TASK predicts that a Si dangling bond (backed by two Ge and one Si) with added S near the interface of HfO2/SiO2 on Si0.75Ge0.25(001) strained to Si (0.6 Å into Si₀.₇₅Ge₀.₂₅ from interface 4, bottom Si₀.₇₅Ge₀.₂₅ (001) face / SiO₂) (remark: one site in one model; one charge is only metastable; a lower structure may be missing; the passivant also bonds to other atoms; the same calculation in HSE06 missed its lab check) has an E_t − E_v (+1/-1), Si₀.₇₅Ge₀.₂₅ of -0.37 eV and an E_t − E_v (0/-1), Si₀.₇₅Ge₀.₂₅ of -0.76 eV.
HSE gives a Si dangling bond back-bonded to two O atoms and one Si atom near the SiO₂/Si₀.₇₅Ge₀.₂₅(110) interface (Si₀.₇₅Ge₀.₂₅ strained to Si) (1.4 Å into the a-SiO₂ from interface 1) (remark: one site in one model; one charge is only metastable; this method missed its lab check) an E_t − E_v (0/-1), Si₀.₇₅Ge₀.₂₅ of 1.23 eV.
HISS predicts that a Si vacancy near the interface of pseudomorphic Si0.75Ge0.25 on Si(001) (4.8 Å into the Si0.75Ge0.25 from interface 1, at a site bonded to 4 Si) (remark: one site in one model; a nearby site is lower; a lower state of another sort isn't counted; includes a wider rearrangement of the stack; the same calculation in HSE06 missed its lab check) has an E_t − E_v (0/-1), Si₀.₇₅Ge₀.₂₅ of 0.67 eV and an E_t − E_v (-1/-2), Si₀.₇₅Ge₀.₂₅ of 0.97 eV.